DFT results

Within r²SCAN+U, BaCo(SeO3)2 [Pnma] is found to have an average volume of barium atoms by Bader partitioning of 25.1 Å3, an average volume of cobalt atoms by Bader partitioning of 9.3 Å3, an average volume of selenium atoms by Bader partitioning of 14.5 Å3 and an average volume of oxygen atoms by Bader partitioning of 14.6 Å3.

Al₃Au₂IrTi₂Hf [Amm2] was studied in DFT-r2SCAN, where its average volume of hafnium atoms by Bader partitioning equals 14.0 Å3, its average volume of titanium atoms by Bader partitioning equals 10.9 Å3, its average volume of iridium atoms by Bader partitioning equals 34.2 Å3, its average volume of gold atoms by Bader partitioning equals 30.4 Å3 and its average volume of aluminum atoms by Bader partitioning equals 7.1 Å3.

Within r²SCAN+rVV10, C13H17NO4 [P-1] is found to have an average volume of carbon atoms by Bader partitioning of 8.9 Å3, an average volume of hydrogen atoms by Bader partitioning of 6.2 Å3, an average volume of oxygen atoms by Bader partitioning of 16.3 Å3 and an average volume of nitrogen atoms by Bader partitioning of 12.8 Å3.

Within r²SCAN+rVV10, HgBi₂O₄ [C2/m] is found to have an average volume of bismuth atoms by Bader partitioning of 19.1 Å3, an average volume of mercury atoms by Bader partitioning of 21.8 Å3 and an average volume of oxygen atoms by Bader partitioning of 13.7 Å3.

Within DFT-r2SCAN, AlNi₂La [Pmmn] is found to have an average volume of lanthanum atoms by Bader partitioning of 23.3 Å3, an average volume of nickel atoms by Bader partitioning of 20.0 Å3 and an average volume of aluminum atoms by Bader partitioning of 10.7 Å3.

Within DFT-r2SCAN, Ba5SrZn4 [P4/mmm] is found to have an average volume of barium atoms by Bader partitioning of 34.5 Å3, an average volume of strontium atoms by Bader partitioning of 62.1 Å3 and an average volume of zinc atoms by Bader partitioning of 38.8 Å3.

Within r²SCAN+rVV10, C₈H₅F [P2₁/c] is found to have an average volume of carbon atoms by Bader partitioning of 12.1 Å3, an average volume of hydrogen atoms by Bader partitioning of 6.4 Å3 and an average volume of fluorine atoms by Bader partitioning of 16.1 Å3.

GaY₅S₄ [I4/m] was studied in DFT-r2SCAN, where its average volume of yttrium atoms by Bader partitioning equals 15.6 Å3, its average volume of gallium atoms by Bader partitioning equals 32.5 Å3 and its average volume of sulfur atoms by Bader partitioning equals 27.7 Å3.

InTiS2 [C2/m] was studied in DFT-r2SCAN, where its average volume of indium atoms by Bader partitioning equals 26.6 Å3, its average volume of titanium atoms by Bader partitioning equals 8.9 Å3 and its average volume of sulfur atoms by Bader partitioning equals 23.7 Å3.

EuMn7O12 [Im-3] was studied in r²SCAN+U, where its average volume of europium atoms by Bader partitioning equals 14.6 Å3, its average volume of manganese atoms by Bader partitioning equals 8.1 Å3 and its average volume of oxygen atoms by Bader partitioning equals 11.3 Å3.

ZnRh₂NiBa₄ [P6̄m2] was studied in r²SCAN+rVV10, where its average volume of barium atoms by Bader partitioning equals 45.0 Å3, its average volume of nickel atoms by Bader partitioning equals 20.1 Å3, its average volume of rhodium atoms by Bader partitioning equals 28.2 Å3 and its average volume of zinc atoms by Bader partitioning equals 19.8 Å3.

Within DFT-r2SCAN, Ir₃SrP₂ [C2/m] is found to have an average volume of strontium atoms by Bader partitioning of 15.3 Å3, an average volume of iridium atoms by Bader partitioning of 18.1 Å3 and an average volume of phosphorus atoms by Bader partitioning of 14.1 Å3.

C32H32CuN2O10 [P-1] was studied in r²SCAN+rVV10, where its average volume of nitrogen atoms by Bader partitioning equals 13.3 Å3, its average volume of hydrogen atoms by Bader partitioning equals 5.4 Å3, its average volume of copper atoms by Bader partitioning equals 11.3 Å3, its average volume of carbon atoms by Bader partitioning equals 9.5 Å3 and its average volume of oxygen atoms by Bader partitioning equals 17.5 Å3.

Within DFT-r2SCAN, Ru₅Ta₄Hf [P4/mmm] is found to have an average volume of hafnium atoms by Bader partitioning of 12.9 Å3, an average volume of tantalum atoms by Bader partitioning of 13.5 Å3 and an average volume of ruthenium atoms by Bader partitioning of 18.5 Å3.

Within DFT-r2SCAN, Rb2KYbF6 [P21/c] is found to have an average volume of rubidium atoms by Bader partitioning of 27.0 Å3, an average volume of potassium atoms by Bader partitioning of 19.1 Å3, an average volume of ytterbium atoms by Bader partitioning of 12.1 Å3 and an average volume of fluorine atoms by Bader partitioning of 18.1 Å3.

Ni₁₃As₂ [P1̄] was studied in DFT-r2SCAN, where its average volume of nickel atoms by Bader partitioning equals 10.5 Å3 and its average volume of arsenic atoms by Bader partitioning equals 13.9 Å3.

Within DFT-r2SCAN, Sc4Rh2PdZn [R-3m] is found to have an average volume of scandium atoms by Bader partitioning of 10.8 Å3, an average volume of rhodium atoms by Bader partitioning of 26.1 Å3, an average volume of palladium atoms by Bader partitioning of 23.5 Å3 and an average volume of zinc atoms by Bader partitioning of 19.9 Å3.

Within DFT-r2SCAN, GaMg₂Ba [P4/nmm] is found to have an average volume of barium atoms by Bader partitioning of 31.1 Å3, an average volume of magnesium atoms by Bader partitioning of 21.0 Å3 and an average volume of gallium atoms by Bader partitioning of 46.1 Å3.

Within DFT-r2SCAN, Al₂La₆C [Fm3̄m] is found to have an average volume of lanthanum atoms by Bader partitioning of 27.8 Å3, an average volume of aluminum atoms by Bader partitioning of 40.9 Å3 and an average volume of carbon atoms by Bader partitioning of 15.2 Å3.

Al₂Rh₃Mg [P4/mmm] was studied in DFT-r2SCAN, where its average volume of magnesium atoms by Bader partitioning equals 5.0 Å3, its average volume of rhodium atoms by Bader partitioning equals 22.2 Å3 and its average volume of aluminum atoms by Bader partitioning equals 5.1 Å3.

Within DFT-r2SCAN, Ca3Al2Ge4 [C2/m] is found to have an average volume of calcium atoms by Bader partitioning of 14.7 Å3, an average volume of aluminum atoms by Bader partitioning of 9.9 Å3 and an average volume of germanium atoms by Bader partitioning of 33.9 Å3.

Within DFT-r2SCAN, Ca3Zn2 [P42/mnm] is found to have an average volume of calcium atoms by Bader partitioning of 19.2 Å3 and an average volume of zinc atoms by Bader partitioning of 40.6 Å3.

Within DFT-r2SCAN, Li₂CmMo₄PoO₁₆ [P4̄] is found to have an average volume of lithium atoms by Bader partitioning of 3.8 Å3, a ⟨V_Bader⟩(Cm) of 16.2 Å3, an average volume of molybdenum atoms by Bader partitioning of 9.9 Å3, an average volume of polonium atoms by Bader partitioning of 14.5 Å3 and an average volume of oxygen atoms by Bader partitioning of 13.9 Å3.

WTiMnO₆ [P3̄1c] was studied in r²SCAN+U, where its average volume of manganese atoms by Bader partitioning equals 10.2 Å3, its average volume of titanium atoms by Bader partitioning equals 6.8 Å3, its average volume of tungsten atoms by Bader partitioning equals 8.5 Å3 and its average volume of oxygen atoms by Bader partitioning equals 12.9 Å3.

Within DFT-r2SCAN, In₂NiLa₅ [Pbam] is found to have an average volume of lanthanum atoms by Bader partitioning of 28.2 Å3, an average volume of nickel atoms by Bader partitioning of 29.6 Å3 and an average volume of indium atoms by Bader partitioning of 40.8 Å3.

Al₃Ga₄PdLa₂ [P4̄m2] was studied in DFT-r2SCAN, where its average volume of lanthanum atoms by Bader partitioning equals 23.0 Å3, its average volume of palladium atoms by Bader partitioning equals 22.4 Å3, its average volume of gallium atoms by Bader partitioning equals 24.0 Å3 and its average volume of aluminum atoms by Bader partitioning equals 12.4 Å3.

Sn₂MnY₂ [C2/m] was studied in DFT-r2SCAN, where its average volume of yttrium atoms by Bader partitioning equals 18.2 Å3, its average volume of manganese atoms by Bader partitioning equals 19.5 Å3 and its average volume of tin atoms by Bader partitioning equals 34.4 Å3.

Within DFT-r2SCAN, Hg₂U [P6/mmm] is found to have an average volume of uranium atoms by Bader partitioning of 23.1 Å3 and an average volume of mercury atoms by Bader partitioning of 24.2 Å3.

Within r²SCAN+U, MnSc2TiO6 [P21/c] is found to have an average volume of manganese atoms by Bader partitioning of 9.6 Å3, an average volume of scandium atoms by Bader partitioning of 8.7 Å3, an average volume of titanium atoms by Bader partitioning of 6.7 Å3 and an average volume of oxygen atoms by Bader partitioning of 12.5 Å3.

Within DFT-r2SCAN, Mn₅V₃ [Cmmm] is found to have an average volume of vanadium atoms by Bader partitioning of 12.3 Å3 and an average volume of manganese atoms by Bader partitioning of 14.8 Å3.

Yb(O2)F2 [C2/m] was studied in r²SCAN+rVV10, where its average volume of ytterbium atoms by Bader partitioning equals 12.1 Å3, its average volume of oxygen atoms by Bader partitioning equals 12.4 Å3 and its average volume of fluorine atoms by Bader partitioning equals 12.3 Å3.

VZrS₄ [C2/m] was studied in r²SCAN+rVV10, where its average volume of zirconium atoms by Bader partitioning equals 12.0 Å3, its average volume of vanadium atoms by Bader partitioning equals 9.1 Å3 and its average volume of sulfur atoms by Bader partitioning equals 25.2 Å3.